a slab model of the orthorhombic Pca21 HfO2 (110) surface (free-standing, 8 cation layers) (bulk P along [001], NH3 surface density of 3 per 36 Å² on each of the two faces) was studied in r2SCAN+rVV10 (remark: not checked against measurements), where its mean bond length of NH2 bound to 2 cations (at the surface) equals 2.29 Å, its mean Bader charge of NH2 bound to 2 cations (at the surface) equals -0.62 e, its mean Bader charge of NH3 bound to no cations (at the surface) equals -0.01 e, its mean bond length of NH3 bound to 1 cation (at the surface) equals 2.32 Å, its mean Bader charge of NH3 bound to 1 cation (at the surface) equals 0.06 e and its mean bond length of O bound to 3 cations (at the surface) equals 2.10 Å.
An In atom (with a share of the trapped electrons; neighbours O at 2.13, 2.14, 2.35 and 2.55 Å; nearest metal In at 2.91 Å; 5.1 Å from the defect) at an O vacancy holding one H (charge -1; as H on metal; the missing O was bonded to 4 In; nearest metals In at 2.2 Å, In at 2.2 Å, In at 2.2 Å, In at 2.3 Å and In at 3.6 Å) in In-Ga-Zn oxide (amorphous, 10:1:1 metal atomic ratio) was studied in HSE06 on r2SCAN geometries (remark: such values missed their lab check, which had only other elements; a learned potential made the glass; it may ionize in a larger cell; metals trap two of the electrons, and in HSE06 such forms are almost never as stable as charge +1), where its quadrupole coupling C_Q of ¹¹⁵In equals 379 MHz and its field-gradient asymmetry η equals 0.85.
polar orthorhombic HfO2 (space group 29) with cation-site Pr at 12.5% and compensating O vacancies on 3.12% of the O sublattice (cell and ions relaxed to zero stress, single Hf28Pr4O62 SQS cell) was studied in LDA (remark: not checked against measurements; the polar phase is strongly distorted), where its Hill bulk modulus equals 219 GPa and its Hill shear modulus equals 95 GPa.
An O atom (bonded to 1 Ga and 3 Zn at 1.84 to 2.08 Å) in In-Ga-Zn oxide (amorphous, 1:3:6 metal atomic ratio) (sample 1, generated by quenching, no defect introduced) was studied in r2SCAN (remark: such values missed their lab check; a learned potential made the glass), where its quadrupole coupling C_Q of ¹⁷O equals -1.34 MHz and its field-gradient asymmetry η equals 0.39.